Computed values

Task: estimate the PBE result for a two-dimensional (2D) nanosheet of ordered Sn0.5Ge0.5SSe (remark: doubtful: the cell and its end members may not have kept one structure).
Answer: alloy formation energy referenced to the corresponding SnSSe and GeSSe sheets 18.94 meV/atom